Simulation summary

C on the N site (C_N) (next to 3 Mo and 3 Zr) in ZrMoN2 (Pnma) (on 1 of 16 sublattice sites) was studied in DFT-r2SCAN, where its electronic density of states near the Fermi level (within about 0.4 eV) equals 0.268 states/eV per atom.